Computed values

[LDA (VWN)] Si2CGe (P63mc): density of states N(E) averaged over approximately E_F ± 0.2 eV = 0.175 states/eV per atom
[DFT (LDA)] Zr2Cu4ZnAl (P-3m1), on the lattice of Zr2Ni4ZnAl: density of states N(E) averaged over approximately E_F ± 0.2 eV = 0.496 states/eV per atom